compound; space group; system; functional; remark; result
V₄Fe₂Pt₃; I4/mmm, #139; -; r2SCAN meta-GGA; the magnetic order is undecided; magnetic moment 0.49 μB per atom
Bi₂MgS₄(100); Pnma, #62; same facet, different termination; r2SCAN meta-GGA; -; surface energy 0.29 J/m²
Ba₂Ge₂BN; Imm2, #44; -; r2SCAN meta-GGA; -; formation energy -0.91 eV per atom
Ba₈As₃Te₃; R3, #146; -; r2SCAN meta-GGA; -; volume 38.2 Å³ per atom
Co₂Al₉; P2₁/c, #14; -; r2SCAN meta-GGA; -; calculated band gap 0.00 eV
Ca₂BeGeSiO₇; P2₁, #4; -; r2SCAN+rVV10; -; "density 3.57 g/cm³; energy above competing phases 6 meV/atom; cohesive energy 6.07 eV/atom"
CuAlTeS; Cc; -; HSE06 hybrid DFT; -; volume 22.8 Å³ per atom
Rb4P2S6; P21/c; -; r2SCAN+rVV10; -; magnetic moment 0.00 μB per atom